Q: What does DFT-HSE06 give for CsCePdS3 in P21/m?
A: The calculated VBM–CBM gap is 0.0 eV.

Task: estimate the DFT-HSE06 result for Cu₃V₄Te₈ in R3m.
Answer: calculated VBM–CBM gap 0.0 eV

Q: What does DFT-HSE06 give for Mg₂ZnSe₂S in Cmc2₁?
A: The calculated VBM–CBM gap is 3.5 eV.

Task: estimate the DFT-r2SCAN result for LaPd6In6 in Immm.
Answer: calculated VBM–CBM gap 0.0 eV